When an O atom (bonded to 3 In; 2.24 Å from the defect) at an O vacancy holding one H (charge -1; as H on metal; the missing O was bonded to 2 In and 1 Ga; nearest metals Zn at 1.7 Å, In at 2.0 Å, In at 2.5 Å, Zn at 3.0 Å and Ga at 3.5 Å) in InGaZnO4 (amorphous, quench rate = 270 K/ps) is calculated with HSE06 on r2SCAN geometries (remark: such values missed their lab check; a learned potential made the glass; it may ionize in a larger cell; metals trap two of the electrons, and in HSE06 such forms are almost never as stable as charge +1), the oxygen-17 quadrupolar coupling C_Q is 5.80 MHz.